a 5-atom Au cluster on θ-TaN(0001), with a full layer of NH in the places of the next N, lowest heaped or upright form by DFT (PBEsol) (remark: an idealized termination) -> shortest Au-Au distance within the cluster 2.60 Å, shortest distance to a surface N atom 2.16 Å, net Bader charge on the cluster -0.40 e, net Hirshfeld spin moment on the cluster 0.0 μB, adhesion energy against the free cluster frozen in this shape (positive if bound) 1.43 eV
a 6-atom Au cluster on a free monolayer of MoS2, with one top S in 16 missing, lowest heaped or upright form by r2SCAN+rVV10 -> shortest Au-Au distance within the cluster 2.58 Å, shortest distance to a surface S atom 2.29 Å, net Bader charge on the cluster -0.25 e, net Hirshfeld spin moment on the cluster 0.0 μB, adhesion energy against the free cluster frozen in this shape (positive if bound) 5.36 eV
Au_3 on TiN(111) with the next N plane completely substituted by O, lowest heaped or upright form by r2SCAN+rVV10 (remark: an idealized termination) -> shortest Au-Au distance within the cluster 2.54 Å, shortest distance to a surface O atom 2.16 Å, net Bader charge on the cluster 0.61 e, net Hirshfeld spin moment on the cluster 0.0 μB, adhesion energy against the free cluster frozen in this shape (positive if bound) 2.28 eV
Au2/Rh(111), lowest heaped or upright form by DFT (PBEsol) -> shortest Au-Au distance within the cluster 2.49 Å, shortest distance to a surface Rh atom 2.65 Å, net Bader charge on the cluster -0.25 e, net Hirshfeld spin moment on the cluster 0.0 μB, adhesion energy against the free cluster frozen in this shape (positive if bound) 2.74 eV